Calculated properties

1. TiBr4 on H-covered, Si-terminated TiSi2(111) (C54 phase, H coverage 17.6 nm⁻²), lateral cell area: 1.36 nm²: rev-vdW-DF2 (remark: the layer has a lower arrangement that the search missed; the search may have missed a lower arrangement of the layer; may include a further rebuilding of the surface; a rough estimate, and no saddle; the path's top lies elsewhere) energy to press the molecule through the layer, relative to the gas 0.23 eV